Simulation summary

Q: What does LDA give for bismuth- and potassium-codoped perovskite BaZrO₃, 1 Bi and 1 K for Ba per 8 formula units (lowest arrangement found, stress-free, space group Pm, pseudocubic axes a ≤ b ≤ c, single domain at 0 K and fixed strain) (remark: the same calculation in r2SCAN+rVV10 missed its lab check; the cell is polar, so this may be a frozen ferroelectric's response)?
A: The average total (electronic + ionic) dielectric constant is 41.6, the static εr (E ∥ a) is 41.8, the static permittivity in the b direction is 43.0 and the zero-frequency relative permittivity for E ∥ c is 40.0.